DFT results

TiHf<sub>3</sub>Te<sub>8</sub> (space group R-3m)
functional: r²SCAN+rVV10
modulus of elasticity in shear: 14.9 GPa
elastic modulus (E): 37.8 GPa
Poisson's ratio: 0.26
crystal density: 7.19 g/cc
bulk modulus B: 24.7 GPa
universal anisotropy: 3.4